{"formula": "reaction of the OH⁻ ion with Si(GeH₃)(SiH₃)(OH)-H (a cluster model of SiGe) in water that breaks the Si-H bond", "case": "3 further explicit waters, etchant at 1 mol/L, associative path", "xc": "r2SCAN-D4/SMD//B3LYP-D4", "remark": "this method missed its lab check", "free energy of activation ΔG_act (25 °C, max. rise from reactants or any prior minimum) [kJ mol⁻¹]": 50.3, "log10(k_Eyring/s⁻¹) per bond at 25 °C with 1 mol/L etchant": 4.0}
{"formula": "an extra Ca atom in amorphous InGaZnO4", "case": "charge +2, mean over cells", "xc": "HSE06 on r2SCAN geometries", "remark": "not checked against measurements; a learned potential made the glass; a lower path may be missing", "overall barrier to travel 10 Å from the most stable position [eV]": 3.05}
{"formula": "the reaction Sc(acac)3(g) + 6 AlH3(N(CH3)3)(g) → Al3Sc(s) + 3 AlH2(acac)(g) + 6 N(CH3)3(g) + 6 H2(g)", "case": "acac: acetylacetonate", "xc": "optB88-vdW//rev-vdW-DF2", "remark": "this method missed its lab check, putting depositions too far uphill", "reaction energy without zero-point or thermal corrections [eV]": 1.65, "free energy change of the reaction at 200 °C, 1 bar of each gas [eV]": -3.62, "free energy change of the reaction at 300 °C, 1 bar of each gas [eV]": -4.62, "free energy change of the reaction at 400 °C, 1 bar of each gas [eV]": -5.64}
{"formula": "initially bare Si0.5Ge0.5(100), with buckled dimers (p(2×2)), after adsorbing 8.2 Br per nm²", "case": "1.23 nm² cell", "xc": "rev-vdW-DF2//r2SCAN+rVV10", "remark": "a rebuilt layer, which a real surface needn't reach; one random arrangement of the alloy; r2SCAN+rVV10 missed its lab check on level shifts", "E_vac(modified) − E_vac(unmodified), each relative to the potential deep in the slab [eV]": 0.75}
{"formula": "Si4O5N2 on Si(001)", "case": "N atom (bonded to 1 H at 1.05 Å and 3 Si at 1.84 to 1.89 Å; bonded to the added H; 0.1 Å into the amorphous Si4O5N2 from the interface) at interstitial H (charge +1; at the interface) in a stack", "xc": "PBEsol ΔSCF on HSE06 geometries", "remark": "atoms' shifts narrowly missed their lab check; one small model of the interface", "N 1s chemical shift relative to the same atom in the absence of the defect [eV]": 2.16, "N 1s ΔBE, initial-state part (with defect minus without, same atom) [eV]": 2.05, "final-state component of the N 1s CLS vs. the same atom in the defect-free cell [eV]": 0.11}
{"formula": "wurtzite Zn₀.₆₇Mg₀.₃₃O doped with Sc (4.17% of cation sites), charge-compensated by cation vacancies (2.08% of cation sites)", "case": "stress-free, one quasi-random Zn29Mg16Sc2O48 cell, single domain", "xc": "r²SCAN", "remark": "not checked against measurements", "piezoelectric constant e31 [C/m²]": -0.53, "piezoelectric constant e15 [C/m²]": -0.40, "clamped-film piezoelectric coefficient e31,f [C/m²]": -1.77}
{"formula": "amorphous SiO₂ with 4.1×10¹⁴ OH/cm²", "case": "reaction [C7H17NO2Si]H* + Ru(EtCp)2 → [C7H17NO2Si]Ru(EtCp)* + EtCpH (Ru(EtCp)2 = bis(ethylcyclopentadienyl)ruthenium) at a full inhibitor layer of (3-aminopropyl)triethoxysilane (bound by APTES + H* → SiC7H18NO2* + C2H6O; 1.4 per nm²), 1.45 nm² cell", "xc": "r2SCAN+rVV10", "remark": "not checked against measurements; one patch of a glass that a learned potential made; the separated products may be too high; the slab has a lower form", "net reaction energy with reactants and products at infinite separation [eV]": 2.54}
{"formula": "the gas-phase dissociation [(LiCl)2]⁻ (rearranged) → LiCl⁻ + LiCl", "xc": "ωB97M-V//ωB97X-D3(BJ)", "remark": "not checked against measurements; the ion is at best metastable", "energy of dissociation at 0 K [eV]": 1.70}
{"formula": "solid Mn(CO)4(NO)", "case": "molecular crystal, space group C2/c, 2 formula units per primitive cell", "xc": "rev-vdW-DF2", "remark": "this method missed its lab check on differences between like compounds; probably too high, as the crystal has no thermal expansion or disorder; the crystal's bond lengths may be wrong, to judge by measurements", "entropy change on sublimation at 298 K and 1 bar [J/(mol K)]": 191}
{"formula": "an isolated pair of neutral Fe and Cs atoms", "case": "lowest electronic state found, classical scattering by the repulsive part of the potential, by centre-of-mass energy", "xc": "scalar-relativistic MP2", "remark": "not checked against measurements; less sure, as one determinant describes the pair poorly; far from CCSD(T), as second order isn't enough", "MTCS at 100 eV [Å²]": 4.33, "MTCS at 300 eV [Å²]": 2.77, "MTCS at 1000 eV [Å²]": 1.53, "MTCS at 3000 eV [Å²]": 0.804}
{"formula": "gaseous SnH(NH2)2⁺", "case": "singlet, cation of: diamidohydridotin", "xc": "ωB97X-D3(BJ)", "q_Hirshfeld(Sn) [e]": 0.93, "Hirshfeld charge on the terminal H atom bonded to the central Sn [e]": 0.03, "Hirshfeld charge per amido ligand [e]": 0.02}
{"formula": "unmodified β-Ga₂O₃(010) surface", "case": "reaction Ga* + HCOOH(g) → Ga(HCOO)* + H* (on O) at a top Ga atom (originally bonded to 3 O), 1.37 nm² cell", "xc": "rev-vdW-DF2//r2SCAN+rVV10", "remark": "not checked against measurements; the surface is metastable, as it has a lower form", "reaction energy of ligand uptake [eV]": -3.06}
{"formula": "hydroxylated m-HfO₂(1̄11) with terminal and bridging OH coverages of 2.3 and 2.3 nm⁻²", "case": "C atom (bonded to 2 O, and to O and Hf of the surface) of intact adsorbed CO2, coverage 0.76 per nm²", "xc": "PBEsol ΔSCF on r2SCAN+rVV10 geometries", "remark": "not checked against measurements; at best metastable, as a reacted form is lower; less sure, as electrons probably drifted into a level that the hole pulls down", "C 1s core-level shift with respect to C bound to 2 O atoms in gaseous CO₂ [eV]": -2.81}
{"formula": "NH₃ adsorbate on Ru(0001) precovered with acetylacetonate (acac) at an areal density of 1.9 nm⁻²", "case": "1.59 nm² cell, acac: acetylacetonate", "xc": "optB88-vdW//rev-vdW-DF2", "remark": "the same calculation in rev-vdW-DF2 missed its lab check on clean surfaces; the clean surface's cell may differ in width", "ΔE_ads relative to the clean surface (positive = weaker adsorption) [eV]": -0.44}
{"formula": "MnP-type PdGe", "sg": "No. 62", "case": "r2SCAN structure, axes b < a < c", "xc": "r2SCAN with spin–orbit coupling + Boltzmann transport with a constant relaxation time", "remark": "the same calculation in r2SCAN missed its lab check on Hall coefficients for a constant mean free path; a component's sign depends on the scattering that is assumed", "low-field ordinary Hall constant at 295 K for a field applied along the a direction (positive if hole-like) [×10⁻¹⁰ m³/C]": -0.165, "ordinary Hall effect (OHE) coefficient in a weak b-axis magnetic field at 295 K (negative for electrons) [×10⁻¹⁰ m³/C]": -2.64, "weak-field ordinary Hall constant at 295 K for a c-axis field (positive if hole-like) [×10⁻¹⁰ m³/C]": 0.618, "ordinary Hall coefficient R_0 in the weak-field limit at 295 K, averaged over directions (negative for electron-like carriers) [×10⁻¹⁰ m³/C]": -0.729}
{"formula": "amorphous phase of In-Ga-Zn-O with 1:3:6 cation stoichiometry", "case": "O atom (bonded to 1 In, 1 Ga and 1 Zn; 3.73 Å from the defect) at an O vacancy holding one H (charge -1; as H on metal; the missing O was bonded to 1 Ga and 2 Zn; nearest metals Ga at 1.5 Å, Zn at 1.7 Å, Zn at 1.8 Å, Zn at 2.7 Å and Ga at 3.3 Å)", "xc": "r²SCAN", "remark": "such values missed their lab check; a learned potential made the glass; metals trap two of the electrons, and in HSE06 such forms are almost never as stable as charge +1", "¹⁷O NMR quadrupolar coupling parameter C_Q [MHz]": 4.82, "EFG asymmetry parameter η": 0.46}
{"formula": "the gas-phase dissociative electron attachment e⁻ + Hf(NMe2)(OH)2 → Hf(OH)2⁻ + NMe2", "xc": "ωB97M-V//ωB97X-D3(BJ)", "remark": "not checked against measurements", "thermochemical reaction threshold ΔE(0 K) [eV]": 3.54}
{"formula": "Si₂H₆* → 2 SiH₃* on Cl-precovered Rh(111) (6.0 Cl/nm²)", "case": "1.01 nm² cell", "xc": "r2SCAN+rVV10//rev-vdW-DF2", "remark": "the same calculation in rev-vdW-DF2 missed its lab check on clean surfaces' barriers; it may split as it lands; the path may rise further; only an estimate, as no saddle converged; the slab's lower magnetic state isn't used; further bonds break past the saddle", "activation energy from the adsorbed reactant [eV]": 0.01}
{"formula": "interstitial N₂ in a-InGaZnO₄ (cooling rate 270 K/ps)", "case": "mean over sites beside voids, Fermi level at the conduction band minimum, against N2 gas", "xc": "r²SCAN", "remark": "a learned potential made the glass; not checked against measurements; without dispersion", "E_f (q = 0) [eV]": 0.47}
{"formula": "Ir(111) surface with a 1/4 ML (2×2) oxygen overlayer in fcc hollow sites", "case": "F atom (bonded to C; one of 6 alike) of intact adsorbed hexafluoroacetylacetone (enol), coverage 0.98 per nm²", "xc": "RPBE ΔSCF on r2SCAN+rVV10 geometries", "remark": "its lab check passed, but had no case like this; a bond of the surface opens", "binding energy E_b of the fluorine 1s level with respect to the Fermi energy after calibration to one experimental line [eV]": 686.78}
{"formula": "Ni₃Sn", "sg": "No. 59", "case": "(100) top surface, current in that plane and perpendicular to [001], single crystal with fully diffuse surfaces, with the a axis shorter than b", "xc": "r2SCAN + a Boltzmann size-effect model", "remark": "not checked against measurements; its bulk resistivity comes from a calculation that missed its lab check", "resistivity of a 5 nm wide square wire at 295 K [μΩ-cm]": 40.0, "resistivity of a 10 nm wide square wire at 295 K [μΩ-cm]": 24.5, "resistivity of a 20 nm wide square wire at 295 K [μΩ-cm]": 16.6}
{"formula": "gas-phase DEA reaction BrF₄ + e⁻ → BrF₃ + F⁻", "xc": "PBE0-D3(BJ)//ωB97X-D3(BJ)", "remark": "not checked against measurements", "thermochemical reaction threshold ΔE(0 K) [eV]": -1.97}
{"formula": "the gas-phase insertion SnCl4 + SiF2 → Sn(SiClF2)Cl3", "xc": "ωB97M-V//ωB97X-D3(BJ)", "remark": "this method missed its lab check on activation energies", "activation enthalpy at 298 K relative to the separated reactants on the singlet surface [kJ mol⁻¹]": 15.5}
{"formula": "dissociative ionization of gaseous Ga(SiH₃)₂ to Ga(SiH₃)⁺ + SiH₃ + 2e⁻ by electron impact", "xc": "B2GP-PLYP-D3(BJ)//ωB97X-D3(BJ)", "remark": "not checked against measurements", "thermochemical reaction threshold ΔE(0 K) [eV]": 8.79}
{"formula": "a-GeO₂", "case": "reaction Ge-O + HF → Ge-F + H-O of one molecule with one Ge-O bond, at one 1.75 Å bond picked as typical, with the attacked Ge bonded to 4 O, and the leaving O to 2 Ge at an angle of 132° to the bond", "xc": "r2SCAN on r2SCAN+rVV10 geometries", "remark": "the same calculation in r2SCAN+rVV10 missed its lab check on reaction energies; a learned potential made the glass; the attacked bond doesn't fully break", "ΔE_r with respect to the isolated gas molecule and the empty glass host (exothermic if < 0) [eV]": -0.11}
{"formula": "the gas-phase dissociative ionization e⁻ + IrCp(CO)(py) → IrCp(py) + CO⁺ + 2 e⁻", "case": "py: pyridine", "xc": "PBE0-D3(BJ)//ωB97X-D3(BJ)", "remark": "not checked against measurements", "thermochemical reaction threshold ΔE(0 K) [eV]": 15.34}
{"formula": "atomic C adsorbed on Si/Ti-terminated C54-TiSi2(131) (axes a < b < c)", "xc": "rev-vdW-DF2", "remark": "this method missed its lab check; the surface itself rearranges", "formation energy relative to CH₄(g) and H₂(g) [eV]": 1.76}
{"formula": "solid Al(C2H6Se)Cl3 (C2H6Se has SMILES C[Se]C)", "case": "molecular crystal, space group Pbcm, 4 formula units per primitive cell", "xc": "r2SCAN+rVV10//rev-vdW-DF2", "remark": "the same calculation in rev-vdW-DF2 missed its lab check on differences between like compounds", "magnitude of the static lattice energy (vibrations neglected) [kJ mol⁻¹]": 96.5, "latent heat of sublimation at 298 K [kJ mol⁻¹]": 90.9}
{"formula": "V_O–S complex near the a-Al₂O₃/a-In₃GaZn₂O₈ interface", "case": "0.4 Å into the amorphous Al2O3 from interface 1", "xc": "HISS", "remark": "one site in one model; a lower structure may be missing; not checked against measurements", "energy required to remove the S atom to a free neutral atom at fixed defect charge +2 [eV]": 0.65, "binding energy with respect to atomic S (positive = exothermic binding) at E_F = E_C of amorphous In₃GaZn₂O₈ [eV]": 2.54}
{"formula": "[Ti(OH)₄(H₂O)₂]- (solvent: water)", "case": "octahedral, doublet", "xc": "B3LYP-D4/C-PCM with 12 explicit outer waters", "average Ti–O distance to the hydroxo ligands [Å]": 1.994, "d_avg(Ti–OH₂) [Å]": 2.385, "mean count of donated hydrogen bonds to outer-sphere water": 5.5, "mean H-bond count with outer waters (solute as acceptor)": 8}
{"formula": "amorphous In-Ga-Zn oxide (In:Ga:Zn = 3:1:2)", "case": "In atom (bonded to 5 O; to 6 O without the defect; 2.60 Å from the defect) at an O vacancy (charge 0; the missing O was bonded to 2 In, 1 Ga and 1 Zn; nearest metals Ga at 1.5 Å, In at 1.9 Å, Zn at 2.0 Å, In at 2.6 Å and Ga at 3.0 Å)", "xc": "LAK on r2SCAN geometries", "remark": "such values missed their lab check, which had only other elements; a learned potential made the glass", "¹¹⁵In NQCC (C_Q) [MHz]": -204}
{"formula": "W(110) (clean surface)", "case": "reaction HfCp(NMe2)3 → Hf(C5H5)(NMe2)2* + NMe2* (HfCp(NMe2)3 = (cyclopentadienyl)tris(dimethylamido)hafnium) at a full inhibitor layer of hexanethiol (bound by HexSH → C6H13S* + ½ H2; 6.1 per nm²), less one molecule per cell,, 1.48 nm² cell, gas at 10 Pa", "xc": "transition-state theory on rev-vdW-DF2//r2SCAN+rVV10", "remark": "not checked against measurements; from a constrained structure, not a true saddle; the final products' energy is unknown; the inhibitors move aside, over an unknown barrier; the reference layer relaxed to a lower form; with estimated vibrations", "log10 of the net turnover frequency in s⁻¹ at 150 °C, neglecting competing reactions": -108.2, "log10 of the net turnover frequency in s⁻¹ at 250 °C, neglecting competing reactions": -88.9, "log10 of the net turnover frequency in s⁻¹ at 350 °C, neglecting competing reactions": -75.8}